Compound  Space group  System  Functional  Computed energy gap [eV]
Mg2CdZn2Se5  R3m  on the lattice of Mg2CdZn2S5  DD-RSH-CAM+SOC  3.19